{"compound": "Ca5CrN5", "space_group": "C2/m, #12", "method": "r2SCAN", "electron DOS effective mass [m₀]": 1.3, "effective density of states in the conduction band at room temperature [cm⁻³]": 3.8e+19, "energy difference between the first and second conduction bands [eV]": 0.52, "m_h* [m₀]": 1.7, "density of states effective mass of holes [m₀]": 4.8, "N_v at room temperature [cm⁻³]": 2.7e+20}
{"compound": "Gd2Rh2Cd", "space_group": "Immm", "method": "r2SCAN", "plasma frequency ω_p [eV]": 3.80, "√⟨v_F²⟩ [×10⁵ m/s]": 4.58, "λ × ρ_0 [×10⁻¹⁶ Ω m²]": 17.0, "minimum plasma frequency [eV]": 3.47, "largest principal plasma frequency [eV]": 4.27, "ρλ product along the best axis [×10⁻¹⁶ Ω m²]": 13.3}
{"compound": "Rb2ReCl4F2", "space_group": "C2/m, #12", "method": "r²SCAN+rVV10 shifted to the HSE06 gap", "optical absorption edge at 1 μm⁻¹ (direct transitions only) [eV]": 3.05, "calculated onset–gap separation (E_onset − E_gap) [eV]": 0.11, "optical absorption edge at 10 μm⁻¹ (direct transitions only) [eV]": 3.50, "absorption coefficient at 589 nm from direct transitions [per μm]": 0.00, "ideal PCE at 0.5 μm absorber thickness (direct transitions only) [%]": 2.2}
{"compound": "KCaGeCl5", "space_group": "C2/c, #15", "method": "r²SCAN+rVV10 shifted to the HSE06 gap", "optical absorption edge at 1 μm⁻¹ (direct transitions only) [eV]": 4.75, "calculated onset–gap separation (E_onset − E_gap) [eV]": 0.05, "optical absorption edge at 10 μm⁻¹ (direct transitions only) [eV]": 4.92, "absorption coefficient at 589 nm from direct transitions [per μm]": 0.00, "ideal PCE at 0.5 μm absorber thickness (direct transitions only) [%]": 0.0}
{"compound": "inverse Heusler Fe2CoGe", "method": "r2SCAN", "L* (CIELAB colour)": 82, "CIELAB red-green coordinate a*": -5, "yellowness (b*)": 8, "chroma (C*_ab)": 10}
{"compound": "Tl6RuO6", "space_group": "R-3, #148", "system": "99Ru Mössbauer parameters", "method": "r2SCAN", "isomeric shift of ruthenium referred to Ru metal [mm/s]": 0.13, "nuclear quadrupole coupling constant of ruthenium [mm/s]": 0.08, "main component V_zz of the EFG tensor at Ru [×10²¹ V/m²]": 1.09, "η_Q(Ru)": 0.00}
{"compound": "BaCoPaO5", "space_group": "C2/c, #15", "method": "HSE06", "calculated direct gap E_g^dir [eV]": 3.03, "calculated band-gap energy (incl. SOC) [eV]": 2.96}
{"compound": "LiRuGa2", "space_group": "Fm-3m, #225", "method": "r2SCAN", "ε″ (interband, 3 eV)": 8.7, "ε″ (interband, 5 eV)": 4.3}